DFT results

Q: What does DFT (r2SCAN) give for an O atom (neighbours Zn at 1.92 Å (which has 4 O), In at 2.07 Å (5 O), In at 2.13 Å (4 O); 2.62 Å from the defect) at an O vacancy holding two H (charge +1; as one H on metal and a hydroxyl; the missing O was bonded to 1 In, 1 Ga and 1 Zn; nearest metals Ga at 1.7 Å, Zn at 2.0 Å, Zn at 2.9 Å, In at 3.0 Å and In at 3.6 Å) in InGaZnO4 (amorphous, low density, 5.24 g/cm³) (remark: a learned potential made the glass)?
A: The spin-up minus spin-down s-electron count in the atomic PAW sphere is 0.011 electrons and the on-site p spin magnetisation within the PAW radius is 0.060 electrons.

Q: What does hybrid DFT (HSE06) give for O_i in a-In-Ga-O (In:Ga = 1:5) (at a site where it rests at charge 0 as a peroxide ion, with O bonded to Ga at 1.88 Å, In at 2.13 Å, and O bonded to Ga at 1.86 Å) (remark: a learned potential made the glass; not checked against measurements, and a related check on crystals missed; the RPA puts such levels lower in energy; one site in one model; includes a lasting rearrangement of the glass)?
A: The (0/2-) charge transition level below the CBM is 1.31 eV.

Q: What does DFT (r2SCAN) give for a vacancy of Ga in CuAu-I ordered InGaAs2 (space group P-4m2) (net spin 1 μB at charge -2 and 0 μB at charge -3) (remark: one charge would lose its carrier to a band; from an extrapolated curve; such barriers missed their lab check, and real ones can be far lower)?
A: The classical barrier to electron trapping by the defect in charge state -2, from configuration-coordinate curves is 0.12 eV, the nonradiative electron capture barrier in the Marcus approximation, charge state -2 before capture is 0.12 eV, the classical activation energy for hole capture at charge -3, from the CC diagram is 0.37 eV and the activation barrier for capture of a hole at charge -3, Marcus model is 0.27 eV.

Q: What does r2SCAN+rVV10 give for W(CO)6/α-quartz SiO2(0001), geminal silanol density 9.7 nm⁻² (adsorbed without dissociation, 0.70/nm²)?
A: The closest nonbonded contact between adsorbate W and surface O is 3.88 Å.

Q: What does ωB97M-V//ωB97X-D3(BJ) give for ion-pair production in the gas phase (e + FeF2(CO)2 → CO⁺ + FeF2(CO)⁻ + e) (remark: not checked against measurements; spin-contaminated)?
A: The thermochemical threshold at 0 K is 13.16 eV.

Q: What does r2SCAN-D4//ωB97X-D3(BJ) give for the gas-phase dissociative ionization e⁻ + Fe(C2H4)(CO)3 → Fe(CO)3⁺ + C2H4 + 2 e⁻ (remark: not checked against measurements; a ground state's spin is unsure)?
A: The thermochemical threshold at 0 K is 9.15 eV.

Q: What does ωB97X-D3(BJ) give for gaseous Mo(OAc)2 (name: bis(acetato)molybdenum)?
A: The center–ligand internuclear distance R(Mo–O) is 2.157 Å, the O-Mo-O bond angle (min.) is 61 deg and the largest ∠O–Mo–O is 180 deg.

Task: estimate the TASK result for a missing O atom near the interface of SiO2 with 4H-SiC(1-100) (2.6 Å deep in the a-SiO2 layer measured from interface 2, bonded to 2 Si) (remark: one site in one model; a metastable level in HSE06; the same calculation in HSE06 missed its lab check).
Answer: trap energy E_T − E_V for the +2/+1 transition, with E_V of 4H-SiC 0.07 eV

Task: estimate the r2SCAN with semicore states result for an O atom (bonded to 3 In and 1 Zn at 2.01 to 2.43 Å) in amorphous In-Ga-Zn-O (In:Ga:Zn = 10:1:1) (pristine structure from quench run 4) (remark: such values missed their lab check; a learned potential made the glass).
Answer: ¹⁷O quadrupolar coupling constant C_Q 1.95 MHz

Q: What does ωB97X-D3(BJ) give for gaseous SiH2(SMe2)⁺ (doublet, cation of: (dimethyl sulfide)dihydridosilicon)?
A: The net Hirshfeld charge on the Si atom is 0.38 e, the Hirshfeld atomic charge of each terminal H bound to the Si centre is -0.02 e, the Hirshfeld charge on the dimethyl sulfide ligand is 0.65 e, the integrated spin density on the Si atom (Hirshfeld partitioning) is 0.77, the Hirshfeld spin population on each terminal H atom bonded to the central Si is 0.05 and the Hirshfeld spin population on the dimethyl sulfide ligand is 0.12.

Q: What does HSE06 on r2SCAN geometries give for an In atom (bonded to 6 O at 2.12 to 2.30 Å) in amorphous In-Ga-Zn-O (In:Ga:Zn = 3:1:2) (pristine structure from quench run 4) (remark: such values missed their lab check, which had only other elements; a learned potential made the glass)?
A: The ¹¹⁵In quadrupolar coupling constant C_Q is -79 MHz.

Q: What does PBEsol on r2SCAN+rVV10 geometries give for Si dopant on the Al sublattice at the (21-30)-plane 180° domain wall in wurtzite AlN (IDB* wall with kinks 2½ cells apart that move as it steps, under -2% biaxial strain transverse to the polar axis, one defect of charge +1 per 81 Å² of wall) (remark: not checked against measurements; uncorrected for its images' field, which can attract the wall)?
A: The barrier to the wall stepping through the defect in the more favorable direction is 1.697 eV, the E_a for the wall step through the defect, harder direction is 1.698 eV, the highest overall energy barrier for domain-wall motion past the defect in the easier direction is 1.698 eV and the largest overall uphill energy for the domain wall to get past the defect, harder of the two directions is 1.735 eV.

Task: estimate the HSE06-D3(BJ)//r2SCAN+rVV10 result for the reaction NH2* + iPrOH → OiPr* + NH3 (iPrOH = isopropanol) on amorphous Si3N4 with surface densities of 4.3 NH2 and 4.3 NH per nm² (supercell area of 1.16 nm²) (remark: not checked against measurements; its edge-sharing tetrahedra may be unusually reactive; one patch of a glass that a learned potential made; the slab has a lower form).
Answer: reaction energy from the separated reactants to the adsorbed products -1.25 eV, overall reaction energy, separated reactants to separated products -0.72 eV and desorption energy E_des of the gas-phase product 0.53 eV

Q: What does PBEsol + dilute-defect thermodynamics give for antisite Al on the Nb sublattice (AlNb) in tetragonal niobium trialuminide (space group I4/mmm) (TiAl3 prototype, Pearson symbol tI8) (remark: not checked against measurements)?
A: The E_f,eff (low T, stoichiometric composition) is 2.53 eV.

Task: estimate the PBEsol ΔSCF on r2SCAN+rVV10 geometries result for a surface N atom (bonded to 2 H and Al, and to Al of the adsorbate; donating an H bond to N; level with the adsorbate-free surface's top heavy atom; one of 3 alike) beside intact adsorbed AlCl3 on (0001) face of AlN with three quarters of its outermost aluminum atoms bound to NH2 and the remainder to NH3 (at a coverage of 1.00/nm²) (remark: its lab check passed, but had no case like this; the slab has an unscreened polarization field; the slab's own field lowers the top's lines by roughly 0.55 eV against the substrate's).
Answer: binding energy E_b of the nitrogen 1s level with respect to the vacuum level of the surface without adsorbates (calibrated to one measured line) 401.95 eV and ΔBE(N 1s) vs. the substrate peak 1.11 eV

Q: What does r2SCAN ΔSCF on r2SCAN+rVV10 geometries give for an O atom (bonded to O, and to 2 Ru of the surface) of intact adsorbed O2 on Ru(0001)-p(2×2)-O (θ = 1/4, hcp sites) (at a coverage of 0.99/nm²) (remark: not checked against measurements; at best metastable, as a reacted form is lower)?
A: The O 1s chemical shift from oxygen bonded to 2 H in the free H2O molecule, vacuum-referenced by adding the adsorbate-free surface's work function is -3.56 eV, the O 1s binding-energy shift excluding final-state relaxation, with the pre-adsorption surface work function added (reference: O bonded to 2 H in gas-phase H2O) is 2.84 eV and the screening contribution ΔE_scr to the O 1s XPS shift from O with 2 H nearest neighbours in H2O vapour, after adding the surface's pre-adsorption work function is -6.40 eV.

Task: estimate the transition-state theory on rev-vdW-DF2//r2SCAN+rVV10 result for tetrakis(dimethylamido)hafnium adsorbed on a full inhibitor layer of N,N-dimethylaniline (bound by PhNMe2 → C8H10N* + ½ H2; 2.0 per nm²) on bare W(110) (1.48 nm² cell, gas at 10 Pa) (remark: not checked against measurements; with estimated vibrations).
Answer: lg θ_eq for molecular adsorption at 250 °C, with no reactions considered -8.8

Q: What does PBEsol ΔSCF on r2SCAN+rVV10 geometries give for a surface Ni atom (bonded to 6 Al and 4 Ni, and to Cl of the adsorbate; 0.2 Å below the adsorbate-free surface's top heavy atom; one of 2 alike) beside reacted MoOCl4 (split into Cl3MoO (on Al and Ni) and Cl (on Al and Ni)) on clean NiAl(110) (at a coverage of 1.08/nm²) (remark: its lab check passed, but had no case like this; other products may be lower)?
A: The BE(Ni 2p3/2) relative to the Fermi edge with single-line experimental calibration is 852.44 eV and the ΔBE(Ni 2p3/2) vs. the substrate peak is -0.43 eV.

Q: What does hybrid DFT (HSE06) give for a H interstitial defect (H_i) in gallium(III) phosphide (charge 0, spin 1/2, about C3v symmetry, nucleus: P with 1 H at 1.50 Å and 4 Ga at 2.38 to 2.63 Å, 2.63 Å from the atom with the most spin) (remark: this charge is never the stable one; the isotropic part lacks core polarization)?
A: The A_iso(³¹P) is 136 MHz and the ³¹P anisotropic hyperfine coupling constant b (A∥ = a + 2b) is -16.1 MHz.

Q: What does PBE0-D3(BJ)/SMD//B3LYP-D4 with no outer waters give for the complex formation equilibrium NH3 + [Mn(NH3)2(H2O)4]²⁺ ⇌ [Mn(NH3)3(H2O)3]²⁺ + H2O in aqueous medium (remark: the same calculation in ωB97M-V/SMD missed its lab check; the method's mean absolute error on like measurements is 8.8 log units)?
A: The log K for binding at 25 °C is 2.8.

Q: What does DFT (r2SCAN) give for a Ga atom (bonded to 4 O; to 5 O without the defect; 3.58 Å from the defect) at interstitial H (charge -1; as a hydroxyl; nearest metals Zn at 2.4 Å, Zn at 2.5 Å, Ga at 2.8 Å, Ga at 2.9 Å and Zn at 2.9 Å) in amorphous In-Ga-Zn-O (In:Ga:Zn = 1:3:6) (remark: not checked against measurements; a learned potential made the glass; it may ionize in a larger cell; metals trap two of the electrons, and in HSE06 such forms are almost never as stable as charge +1; without the cell's charged background, about 0.2 eV higher per unit of positive charge; with the core hole its sign may differ)?
A: The Ga 1s binding energy shift in the initial-state approximation, relative to the Ga mean in the pristine film is -0.13 eV and the defect-induced initial-state shift in the Ga 1s binding energy of the same atom is -0.09 eV.

Q: What does r2SCAN+rVV10 give for acetic acid adsorbed on hydroxylated monoclinic HfO2(-111), with 2.3 terminal OH, 2.3 bridging OH and 2.3 H2O per nm² (adsorbed without dissociation, 0.76/nm²) (remark: at best metastable, as a reacted form is lower in r2SCAN+rVV10)?
A: The Q_Bader(adsorbate), net is -0.03 e and the change in vacuum level on adsorption is -0.40 eV.

Task: estimate the r2SCAN+rVV10 result for the reaction PCl3(g) → PCl2* + Cl* (dissociative adsorption) at the two atoms of one dimer (bare Si and bare Si) on otherwise Cl-passivated Si(001)-(2 × 1) surface (simulation cell of area 2.36 nm²) (remark: its k-points omit Γ, so the gap may be too wide).
Answer: highest occupied orbital energy E_HOMO of the unreacted slab (vacuum level at zero) -6.06 eV and vacuum-referenced LUMO level of the slab prior to the reaction -4.90 eV

Task: estimate the transition-state theory on rev-vdW-DF2//r2SCAN+rVV10 result for the reaction O-H* + HfCl4 → O-HfCl3* + HCl at a full inhibitor layer of trimethoxy(propyl)silane (bound by Si(nPr)(OMe)3 + H* → SiC5H13O2* + CH4O; 2.3 per nm²) on hydroxylated monoclinic ZrO2(-111) facet bearing 4.5 bridging OH groups per square nanometer (10 Pa gas pressure, 1.33 nm² cell) (remark: not checked against measurements; other bonds change too; with estimated vibrations).
Answer: Arrhenius activation energy at 250 °C, relative to the adsorbed state 1.26 eV, log10 of the forward rate constant from the adsorbed state (s⁻¹) at 250 °C -0.8, log10 of the backward rate constant (s⁻¹) at 250 °C 11.3 and base-10 logarithm of the reactive sticking coefficient, 250 °C -15.3